First-principles data

Crystal & Space group & System & Theory & Remark & Result \\
\hline
transition state of the gas-phase protolysis Ir(MeCp)(cod) + CH3OH → Ir(CH3O)(cod) + MeCpH & - & singlet path; MeCpH: 1-methylcyclopentadiene, cod: 1,5-cyclooctadiene & ωB97X-D3(BJ) & - & H-C distance (forming bond) 1.27 Å; H-C Mayer bond order (forming bond) 0.61 \\
4H-carborundum & P6₃mc, #186 & Ge_Si-Hᵢ, 4H polytype, charge +1, on the Si site with 4 C at 1.89 to 1.90 Å, atom: Si with 4 C at 1.84 to 2.03 Å, 1.8 Å from the defect & r2SCAN ΔSCF & such values missed their lab check; the frozen core may make Si's shifts 10 to 20% too large & core-level Si 2p binding-energy shift (relative to the same site in the perfect crystal) 0.95 eV; core-level Si 2p binding-energy shift (relative to the mean over Si's sites in the perfect crystal) 0.93 eV; initial-state part of the Si 2p shift (relative to the same site in the perfect crystal) 0.99 eV; final-state (screening) part of the Si 2p shift (relative to the same site in the perfect crystal) -0.04 eV \\
gas-phase reaction AlH3(thf) → AlH3 + THF & - & thf: tetrahydrofuran & CCSD(T)//PBE0-D3(BJ) & - & bond dissociation enthalpy at 298 K 105.6 kJ/mol \\
Cu(111) (clean surface) & - & inhibitor layer of N,N-dimethylaniline (bound by PhNMe2 → C8H10N* + ½ H2), 1.48 nm² cell & r2SCAN+rVV10 & this method missed its lab check on layers' densities and losses; the full layer is unfavourable at 200 °C and 100 Pa; this layer may not form & reaction energy per added molecule (from 1.3 to 2 per nm²) -0.10 eV; reaction energy per added molecule (from 2 to 2.7 per nm²) 0.32 eV \\
bare Rh(111) slab & - & surface Rh atom (bonded to 9 Rh, and to O and C of the adsorbate; level with the adsorbate-free surface's top heavy atom; one of 2 alike) beside intact adsorbed dicobalt hexacarbonyl tert-butylacetylene, coverage 1.01 per nm² & PBEsol ΔSCF on r2SCAN+rVV10 geometries & its lab check passed, but had no case like this; at best metastable, as a reacted form is lower & core-level Rh 3d5/2 binding energy (from the Fermi level, calibrated to one measured line) 306.99 eV; core-level Rh 3d5/2 binding-energy shift (relative to the substrate's own line) -0.23 eV \\
cubic titanium(IV) bromide & - & - & r2SCAN+rVV10//rev-vdW-DF2 & not checked against measurements & harmonic enthalpy of formation at 298 K (from solid Ti and Br2 gas at 1 bar) -1.567 eV/atom \\
F-terminated Ge dangling bond (Ge2O≡Ge-F) near the Al₂O₃/Ge(001) interface & - & 0.2 Å into the Ge from interface 2, the lower (001) face of Ge against Al2O3 & r2SCAN meta-GGA & one site in one model; the site was built around H, so may be tight; a lower structure may be missing; not checked against measurements & binding energy (positive if bound) relative to a free F atom (charge 0 before and after) 4.32 eV; binding energy (positive if bound) relative to a free F atom (Fermi level at the VBM of Ge) 4.26 eV; binding energy (positive if bound) relative to a free F atom (Fermi level at mid-gap of Ge) 4.13 eV; binding energy (positive if bound) relative to a free F atom (Fermi level at the CBM of Ge) 4.00 eV \\
cleavage of the Si–O bond by HF in water for the Si(OSiH₃)(OH)F-OSiH₃ cluster model of SiO₂ & - & 3 further explicit waters, etchant at 1 mol/L, associative path & r2SCAN-D4/SMD//B3LYP-D4 & this method missed its lab check; the change with temperature is unreliable & log10 of the Eyring rate per bond in s⁻¹ (80 °C, 1 mol/L of etchant) 5.3 \\